First-principles data

[HSE06] Hg2Ge2Bi3As [C2]: density of states within about 0.2 eV of the Fermi level = 0.057 states/eV per atom
[HISS] ZrMoPt4 [Pmmm]: volume = 15.7 Å³ per atom
[r2SCAN] ScNiSn intermetallic [No. 216]: bulk modulus = 104 GPa
[WC+SOC] SnGe [P-3m1], +1.6% biaxial strain in the (0001) plane: density of states within about 0.2 eV of the Fermi level = 0.222 states/eV per atom, mean Fermi velocity = 3.874 10⁵ m/s
[DD-r²SCANH] tin magnesium selenide (SnMgSe₂) [No. 186]: theoretical band gap = 1.76 eV
[LDA] Sc2InC [R3m]: theoretical band gap = 0.00 eV
[optB88-vdW] GaAl₂BAs₄ [No. 156]: bulk modulus = 71 GPa
[PET-MAD-S 1.6+D3(BJ) (machine-learned potential)] IrTeBr [No. 156]: volume = 25.4 Å³ per atom
[HSE06] potassium gold arsenide (K₂AuAs) [No. 63]: lowest optical phonon at the zone centre (negative if imaginary) = 44.81 cm⁻¹
[r2SCAN] ScAuCo₄ intermetallic [No. 216]: density of states within about 0.2 eV of the Fermi level = 0.923 states/eV per atom, spin polarisation near the Fermi level = -66.87 %, largest spin moment on one atom = 1.855 μB
[PBEsol] Zr₂MoCu intermetallic [No. 123], at the lattice parameters of Zr₂MoAu: density of states within about 0.2 eV of the Fermi level = 0.958 states/eV per atom, mean Fermi velocity = 3.500 10⁵ m/s
[PBEsol] Ba2AuP [Fm-3m], +1.5% biaxial strain in the (111) plane (remark: doubtful): mean electronic relative permittivity = 19.79, long-wavelength refractive index (mean over directions) = 4.449